First-principles data

Formula & Symmetry & Case & Functional & Remark & Result \\
\hline
silicon dioxide & Ibam & -3.6% biaxial strain in the (010) plane, other dimensions held & GGA-PBEsol & - & E(ε) − E(0) 9.701 meV atom⁻¹; avg. in-plane stress (+ = tension) -3.479 GPa \\
ordered Hf$_{1.5}$Zr$_{0.5}$VN$_{3}$ & P-6m2 & on the lattice of Hf3ZrNb2N6 & r²SCAN & - & average nearest-neighbour interatomic distance 2.229 Å; average V-site bond length (6 nearest neighbors) 2.187 Å \\
RuScBa$_{2}$O$_{6}$ & Fm-3m & - & LDA & not the ground state; doubtful & cell volume per atom 12.8 A^3/atom \\
AlGaScN$_{3}$ & Imm2 & at 5 GPa & GGA-PBEsol & - & length of lattice vector a 2.980 Å; b-axis length 4.301 Å; c-axis lattice parameter 8.887 Å; D$_{calc}$ 5.356 g/cc; average nearest-neighbour interatomic distance 2.055 Å; min. N–1NN distance 2.020 Å \\